Simulation summary

a free-standing (112) film of 6 cation layers cut from anatase (I41/amd) TiO2, with 1 × (O replaced by 2 F) on each face per 29 Å² cell | one-shot HSE06 on r2SCAN+rVV10 orbitals and geometries (remark: not checked against measurements; one-shot gaps come out too wide in this compound; the k-mesh can miss a band edge) | E_vac − E_CBM averaged over both faces 5.16 eV | theoretical band gap (counting any surface states) 4.3 eV